Computed values

hydroxylated α-cristobalite SiO2(101) (single silanols, 4.9 OH/nm²), reaction O-Al(iBu)2* → O-AlH(iBu)* + Me2C=CH2 (β-hydride elimination; following O-H* + Al(iBu)3 → O-Al(iBu)2* + isobutane; the grafted Al is bonded to one O and one OH of the surface), simulation cell of area 1.63 nm²
functional: RPBE//r2SCAN+rVV10
remark: not checked against measurements
reaction energy ΔE with the products at infinite separation: 1.17 eV
reaction energy to separated products at the most favourable site found: 0.56 eV
reaction energy to the bound products, pre-desorption: 1.04 eV
ΔE_des (gaseous product): 0.13 eV

monoclinic ZrO2, nearest-neighbor C_O–Ca_Zr pair, charge -1, spin 1/2, on the O site with 3 Zr at a mean 2.09 Å, about C1 symmetry, nucleus: O with 3 Zr at 2.04 to 2.16 Å, 2.74 Å from the atom with the most spin
functional: DFT-HSE06
remark: the sign means little, as η is near 1
¹⁷O NQCC: 0.53 MHz
η: 0.93

the reaction CH3CHCH2* → CH2CHCH2* + H* on Rh(100)
functional: harmonic transition-state theory on r2SCAN+rVV10//rev-vdW-DF2
remark: the same calculation in rev-vdW-DF2 missed its lab check on barriers
log10(k_f/s⁻¹) at 200 °C: 11.5
log10(k_f/s⁻¹) at 300 °C: 11.7
log10(k_f/s⁻¹) at 400 °C: 11.8
base-10 logarithm of the per-site reverse rate constant in s⁻¹ at 300 °C and unit coverages: 6.1
log10 of the reactive uptake coefficient per gas-surface collision at T = 300 °C: 0.0

hexagonal Ti2AlN (No. 194), vacancy-mediated migration of vanadium, Al-site substitutional–vacancy pair, vacancy also on the Al site
functional: RPBE on r2SCAN geometries
remark: not checked against measurements
E_b(solute–vacancy), with E_b > 0 for attraction: 0.00 eV

NH2/H-terminated Si(100)-(2×1) (one of each per dimer, all NH2 on one side of the row), etch step (*Si)2(*SiH)Si(NH2) + HF(g) + HF(g) → (*Si)2SiF(NH2) + *SiH2 + HF(g) (HF breaking the Si-Si dimer bond, with a second HF as the proton's relay), in-plane cell area of 1.18 nm²
functional: HSE06-D3(BJ)//r2SCAN+rVV10 with a ωB97M-V cluster correction
remark: not checked against measurements
co-adsorption energy of the two reactant molecules (negative if bound): -1.52 eV
reaction energy from separated reactants to separated products: -1.57 eV
energy of the adsorbed products relative to the separated reactants: -2.00 eV
E_des of the gaseous product: 0.43 eV

monoclinic HfO2, nearest-neighbor Ba_Hf–Ti_Hf pair, charge -3, spin 1/2, about C1 symmetry, nucleus: O with 3 Hf at 2.13 to 2.23 Å and 1 Ti at 2.24 Å, 2.24 Å from the atom with the most spin
functional: PBEsol on HSE06 geometries
isotropic hyperfine parameter a for ¹⁷O: -0.89 MHz
anisotropic part b of the ¹⁷O hyperfine interaction (A∥ = a_iso + 2b): -1.72 MHz
¹⁷O NQCC: -0.41 MHz
Voronoi spin population of the atom: 0.019 electrons

amorphous In-Ga-Zn oxide (In:Ga:Zn = 5:1:3), Zn atom (bonded to 5 O; to 4 O without the defect; 2.74 Å from the defect) at interstitial H (charge +1; as a hydroxyl; nearest metals In at 2.5 Å, In at 2.6 Å, Zn at 2.6 Å, In at 2.7 Å and Zn at 2.7 Å)
functional: LAK on r2SCAN geometries
remark: such values missed their lab check; a learned potential made the glass
⁶⁷Zn C_Q: 24.6 MHz

hydroxylated (0001) surface of hexagonal La2O3 with 10.0 OH groups per nm², Al atom (in C4H10Al; bonded to 2 C, and to 2 O of the surface) of the adsorbed product of the step O-H* + AlEt3 → O-AlEt2* + C2H6, at a coverage of 0.83/nm²
functional: r2SCAN+rVV10
remark: one of several forms of this termination; the surface is metastable, as it has a lower form; the product may have lower forms
d_min(Al–C): 2.00 Å
largest bonded Al–C distance: 2.01 Å
distance from Al to the nearest surface O atom: 1.77 Å
d_max(Al–O) to the surface: 1.82 Å
height along the surface normal, measured from the adsorbate-free slab's topmost heavy atom: 0.9 Å

beta-Ga2O3 (C2/m), S on O's site next to a vacancy of O, on the O site with 3 Ga neighbours at a mean 1.91 Å and the O site with 4 Ga neighbours at a mean 2.01 Å, net spin 1 μB at charge +3 and 0 μB at charge +2
functional: HSE06 + one-dimensional multiphonon theory
remark: one charge is never the lowest (negative U); the same atoms are lower as another defect; the pair isn't bound at some charges; from an extrapolated curve; other routes probably dominate; such values missed their lab check badly, and real capture can be far faster
electron capture cross-section σ_n at 300 K via direct multiphonon emission, defect charge q = +3 before capture: 3.3e-23 cm²
electron capture cross-section σ_n at 450 K via direct multiphonon emission, defect charge q = +3 before capture: 1e-21 cm²
direct multiphonon electron capture coefficient at 300 K for the defect in charge state +3: 7.3e-16 cm³/s
local Arrhenius activation energy of the electron-capture cross-section σ_n at about 300 K, trap charge +3 before capture: 0.20 eV

zinc-blende GaAs (No. 216), Cl_i, q = +1, defect density 1×10²⁰ cm⁻³, without phonon-carrier scattering
functional: PBEsol (partly with r2SCAN force constants) + T-matrix and Boltzmann transport
remark: the same calculation in r2SCAN missed its lab check on dopants that give free carriers; the defect's scattering is probably a little low; from a small supercell, whose images affect the defect strongly; rough, as an atom is too loosely held to be harmonic
lattice thermal conductivity at 300 K with defect scattering from force-constant changes only (defect mass neglected): 21.4 W m-1 K-1

dissociation of SiHBr2* into SiHBr* and Br* on the Si-terminated HfSi(210) surface (lattice parameters b < c < a)
functional: rev-vdW-DF2
remark: not checked against measurements
surface reaction energy ΔE, each adsorbate in its own cell: -0.29 eV

diffusion of B along the coincidence interface between Rh(111) and N-terminated TiN(111), 16:13 heterointerface supercell, azimuthal angle 13.9°, misfit strain of -0.4% and -0.4% accommodated in TiN
functional: DFT-r2SCAN
remark: this method missed its lab check; an idealized interface
segregation energy referenced to the solute's lowest-energy site in bulk Rh (negative values favor segregation): -0.16 eV

Al at the Σ3 (112)[1-10] symmetric tilt grain boundary (coherent twin) in bcc W, substituting for W, 1.36 solute atoms per nm²
functional: PBEsol with spin–orbit coupling + Landauer transport
remark: the same calculation in r2SCAN missed its lab check on pure metals' clean boundaries; the functionals differ widely on the added resistance; may not be converged
solute-induced increase in specific grain boundary resistance: 0.1 fΩ m²
Sharvin-corrected specific resistance: 1.29 fΩ m²
electron reflection coefficient R (mean): 50.3 %
Landauer conductance per unit cross-sectional area: 0.3888 ×10¹⁵ S/m²

Ge(100)-(2×1) surface made up of H–Ge–Ge–OH dimers with all OH groups on one side of the row, band of the Ge-O stretch of OH bonded to Ge (2 modes per cell) at the reacting site after the step O-H* + Hf(NEtMe)4 → O-Hf(NEtMe)3* + HNEtMe, simulation cell of 1.3 nm²
functional: DFT-PBEsol
remark: the product may have lower forms
d_avg of the bonds involved in the stretching mode: 1.810 Å

MgCl2(10-14) facet, ligand transfer Cl* + Htfac → tfac* + HCl (tfac = trifluoroacetylacetonate), which hands tfac to a top Mg atom (originally bonded to 5 Cl), cell area 1.56 nm²
functional: rev-vdW-DF2//r2SCAN+rVV10
remark: not checked against measurements
adsorption energy before reaction (negative if bound): -0.90 eV
reaction energy from the separated reactants to the separated products: -0.06 eV
reaction energy before product desorption, relative to the separated reactants: 0.17 eV

amorphous indium gallium zinc oxide with an atomic ratio of In:Ga:Zn = 1:3:6, O atom (bonded to 1 In, 1 Ga and 2 Zn at 1.85 to 2.30 Å), melt-quench model no. 7, without defects
functional: r2SCAN with semicore states
remark: such values missed their lab check; a learned potential made the glass
C_Q(¹⁷O): -4.05 MHz